Calculated properties

crystal  space group  system  method  remark  surface energy σ [J/m²]
α-PbO2-type SnO₂ (100)  -  t_film = 4.8 Å  PW91  doubtful: it includes the strain energy of another functional's geometry  1.6
ThFe₂CSi (100)  No. 63  t_film = 7.7 Å  PBEsol  -  2.5
alpha-TiO (010)  No. 12  t_film = 4.1 Å  PBEsol  -  1.3
Ag₂GeS₃ (100)  No. 36  t_film = 11.7 Å  PET-MAD-S 1.6 (machine-learned potential)  -  0.2
Ca₃Au (010)  No. 62  t_film = 4.9 Å  r2SCAN  -  0.5
Pr (111)  No. 225  t_film = 5.2 Å  revPBE  doubtful: it includes the strain energy of another functional's geometry  0.7
PtNiAl₂ (110)  No. 47  t_film = 8.5 Å  MACE-MPA-0 (machine-learned potential)  -  1.2
marcasite FeTe₂ (010)  -  t_film = 12.3 Å  r2SCAN  doubtful: it includes the strain energy of another functional's geometry  0.9